According to HSE06, CrMo2S4 [C2/c] has an electron effective mass along the lightest direction of 1.8 m_0, a largest principal electron effective mass of 4.0 m_0, a density of states effective mass for electrons of 2.3 m_0, a CB effective density of states at 300 K of 8.7e+19 cm⁻³, a hole effective mass of 3.9 m_0 and a hole effective mass along the lightest direction of 3.1 m_0.

At the HSE06+SOC level, stannite Cu2HgGeTe4 [I-42m] shows an electron effective mass along the lightest direction of 0.17 m_0, a largest principal electron effective mass of 0.19 m_0, a density of states effective mass for electrons of 0.25 m_0, a CB effective density of states at 300 K of 3.2e+18 cm⁻³, a hole effective mass of 0.38 m_0 and a hole effective mass along the lightest direction of 0.34 m_0.

At the HSE06+SOC level, Cu₂HgIn₂S₅ (copper mercury indium sulfide) [#8] shows an electron effective mass along the lightest direction of 0.12 m_0, a largest principal electron effective mass of 0.14 m_0, a density of states effective mass for electrons of 0.13 m_0, a CB effective density of states at 300 K of 1.1e+18 cm⁻³, a hole effective mass of 0.70 m_0 and a hole effective mass along the lightest direction of 0.29 m_0.

According to HSE06, Cr3S4-type tricobalt tetraselenide has an electron effective mass along the lightest direction of 0.35 m_0, a largest principal electron effective mass of 1.9 m_0, a density of states effective mass for electrons of 1.4 m_0, a CB effective density of states at 300 K of 4.3e+19 cm⁻³, a hole effective mass of 0.39 m_0 and a hole effective mass along the lightest direction of 0.24 m_0.

At the HSE06 level, rutile palladium dioxide shows an electron effective mass along the lightest direction of 0.18 m_0, a largest principal electron effective mass of 0.43 m_0, a density of states effective mass for electrons of 0.24 m_0, a CB effective density of states at 300 K of 2.9e+18 cm⁻³, a hole effective mass of 2.1 m_0 and a hole effective mass along the lightest direction of 1.4 m_0.

At the HSE06+SOC level, AsCu₃O₄ [#121] shows an electron effective mass along the lightest direction of 0.30 m_0, a largest principal electron effective mass of 0.35 m_0, a density of states effective mass for electrons of 0.30 m_0, a CB effective density of states at 300 K of 4.1e+18 cm⁻³, a hole effective mass of 3.8 m_0 and a hole effective mass along the lightest direction of 3.2 m_0.

According to HSE06, NiVO₄ (nickel vanadium oxide) [#12] has an electron effective mass along the lightest direction of 0.28 m_0, a largest principal electron effective mass of 5.6 m_0, a density of states effective mass for electrons of 0.82 m_0, a CB effective density of states at 300 K of 1.9e+19 cm⁻³, a hole effective mass of 4.0 m_0 and a hole effective mass along the lightest direction of 2.8 m_0.

At the HSE06+SOC level, BaGa₂As₂ (barium gallium arsenide) [#14] shows an electron effective mass along the lightest direction of 0.25 m_0, a largest principal electron effective mass of 0.91 m_0, a density of states effective mass for electrons of 1.3 m_0, a CB effective density of states at 300 K of 3.9e+19 cm⁻³, a hole effective mass of 0.61 m_0 and a hole effective mass along the lightest direction of 0.45 m_0.